Q: What does DFT-LDA give for a Zn atom occupying a Cu lattice site in Al6CuAg (space group P4/mmm, No. 123) (1 in 4)?
A: The density of states within about 0.4 eV of the Fermi level is 0.353 states/eV per atom.

Q: What does DFT (PBEsol) give for MnCoS2 (space group P-3m1)?
A: The magnetic moment is 0.55 μB/atom.

Task: estimate the SevenNet-0 (machine-learned potential) result for a N atom occupying an O lattice site (next to 2 Ir and 1 Ru) in IrRuO4 (space group Cmmm, No. 65) (under -1.5% of biaxial strain in the (100) plane ({110} on the underlying tetragonal axes), 1 in 16).
Answer: substitution energy 2.87 eV

Q: What does BLYP give for Ag3Au (space group R-3m, No. 166) (remark: doubtful: it includes the strain energy of another functional's geometry)?
A: The formation energy is 0.10 eV/atom.